DFT results

DFT-r2SCAN gives an isolated 0.62 nm thick (110) slab of CoSi (P2_13) (12 atomic layers, both faces Si-terminated and cut 0.58 Å above the next Co/Si layer, with 3.7 Cl atoms/nm² adsorbed in an ordered layer on the top face) (remark: magnetic here, unlike the bulk, perhaps spuriously) a z(Cl) − z(highest film atom) of 1.67 Å, a shortest Cl–Si adsorbate–substrate distance of 2.10 Å and a shortest Cl–Co adsorbate–substrate distance of 2.45 Å.

DFT-r2SCAN predicts that an isolated 0.73 nm thick (100) slab of AlPt (P2_13) (6 atomic layers, both faces Al/Pt-terminated and cut 0.92 Å above the next Al/Pt layer, with 4.2 Cl atoms/nm² adsorbed in an ordered layer on the top face) has a z(Cl) − z(highest film atom) of 1.93 Å and a shortest Cl–Al adsorbate–substrate distance of 2.19 Å.